Computed values

Ga$_2$Te$_5$ in I4/m, No. 87 was studied in r²SCAN+rVV10, where its ΔH$_f$ equals -0.29 eV per atom.
Within r²SCAN+rVV10, ScIr2Sn2 in Pmmn is found to have a ΔH$_f$ of -0.66 eV per atom.
Within DFT (r2SCAN), ScTaRu2 in Fm-3m is found to have a bulk modulus of 220 GPa.
Ag in an interstitial position in YAl$_2$N$_3$ in Cmc2$_1$, No. 36 was studied in the study of a defect (r²SCAN, against HSE06's band edges), where its ΔH$_f$ of the defect at E$_F$ = E$_{VBM}$ + E$_g$/2 in its most favorable growth limit equals 4.84 eV and its midgap interstitial formation energy E$_{form}$ relative to the elemental phase equals 4.84 eV.
Within r²SCAN+rVV10, AlB2-type MgB$_2$ in P6/mmm, No. 191 is found to have a total magnetic moment per atom of 0.00 μB per atom.
Within the study of a defect in HSE06 (with r²SCAN+rVV10's lattice and size correction), F in an interstitial position in ordered AgIn$_{0.5}$Ga$_{0.5}$TeSe in C2, No. 5 is found to have an E$_C$ − E$_D$ (HSE06) of 0.86 eV, a HSE06 acceptor ionisation energy of the defect, measured from the top of the valence band of 0.33 eV and a distance of the deepest charge transition level from the closer band edge, calculated with HSE06 of 0.33 eV.
A Zn antisite on the Ge site in orthorhombic perovskite ZnGeO$_3$ was studied in the study of a defect (r²SCAN, against HSE06's band edges), where its ΔH$_f$ of the defect at E$_F$ = E$_{VBM}$ + E$_g$/2 in its most favorable growth limit equals 2.15 eV.
Within DFT (r2SCAN), La$_5$Ge$_3$(0001) surface in P6$_3$/mcm, No. 193 (remark: on the La side of (0001), next to La) is found to have an adsorption energy ΔE$_{ads}$ of NH$_3$ dissociated into neighboring fragments, calculated with r2SCAN of -2.44 eV.
A neutral Si vacancy in Ti3Si in P63/mmc was studied in DFT (r2SCAN), where its E$_{vac}$ (most electronegative element) equals 4.16 eV and its net moment change per monovacancy (ΔM$_{vac}$) equals 0.00 μ_B.
Within DFT (r2SCAN), ThCoGe in P4/nmm, No. 129 (without spin polarization) is found to have a volume of 19.7 Å^3/atom.
BaCaBi in I4/mmm, No. 139 was studied in r²SCAN+rVV10, where its volume equals 38.9 Å^3/atom.
Within DFT (r2SCAN), ScCoNiSn in F-43m, No. 216 is found to have a volume of 15.2 Å^3/atom.
Within DFT (r2SCAN), Cd$_4$GeS$_6$(11-1) surface in Cc, No. 9 is found to have a surface energy γ of 0.41 J/m².
Within DFT (r2SCAN), Y2AuSe in Cmcm is found to have a ΔH$_f$ of -1.50 eV per atom.
Within DFT (r2SCAN), Ta$_5$B$_6$ in Cmmm, No. 65 is found to have a theoretical density of 13.77 g/cm3, a decomposition energy ΔE$_d$ (compound minus competing phases) of -1 meV atom⁻¹, a cohesive energy (E$_{coh}$) of 7.80 eV per atom and an electronic density of states at the Fermi level N(E$_F$) of 0.23 per eV per atom.
Li in an interstitial position in DyNbO$_4$ in I4$_1$/a, No. 88 was studied in r²SCAN, against HSE06's band edges (remark: 4f levels left out), where its donor level below the CBM equals 0.94 eV and its deepest defect level measured from the nearest band edge equals 0.94 eV.
Within r²SCANh, Cu$_2$CdSnTe$_2$S$_2$ in Fmm2, No. 42 is found to have a ΔH$_f$ of -0.40 eV per atom.
Ca$_3$Pd$_4$P$_4$ in Immm, No. 71 was studied in DFT (r2SCAN), where its modulus of elasticity in shear equals 56 GPa and its modulus of elasticity equals 143 GPa.
Within BEEF-vdW, on RPBE's structures, the (131) surface of TiPd5 in Cmmm (slab: large) is found to have an adsorption energy ΔE$_{ads}$ of CO calculated with the BEEF-vdW functional of -1.52 eV.
Within RPBE, Ta$_2$NbRe(110) surface in Fm-3m, No. 225 is found to have a H adsorption energy (RPBE) of -0.79 eV, a N adsorption energy (RPBE) of -2.07 eV and a difference in energy of adsorption (H minus N) at the GGA-RPBE level of 1.28 eV.
MgZn$_2$S$_3$(132) surface in Fdd2, No. 43 was studied in DFT (r2SCAN), where its surface energy γ equals 0.59 J/m².
Within DFT (r2SCAN), AlGeO$_2$ in R-3m, No. 166 is found to have a volume of 10.8 Å^3/atom.
Within DFT (r2SCAN), SrGeO3 in Pm-3m is found to have an electronic contribution to the dielectric constant from r2SCAN of 4.28.
Within DFT (r2SCAN), C15 CaAl$_2$ is found to have a theoretical density of 2.47 g/cm3, a decomposition energy ΔE$_d$ (compound minus competing phases) of -31 meV atom⁻¹, a cohesive energy (E$_{coh}$) of 3.46 eV per atom and an electronic density of states at the Fermi level N(E$_F$) of 0.41 per eV per atom. Experimentally, it has a density of 2.405 g/cm³ (X-ray density).